Simulation summary

Ru3Ti3AsP2 (P3) (spin-orbit: if heavy) was studied in r2SCAN with the coupling to phonons, where its γ (r2SCAN, with SOC correction if any) equals 67.34 mJ/(mol K²).